- gas-phase dissociative electron attachment e⁻ + SiEt(NMe2) → SiEt + NMe2⁻: PBE0-D3(BJ)//ωB97X-D3(BJ) (remark: not checked against measurements) thermochemical threshold energy at 0 K 3.45 eV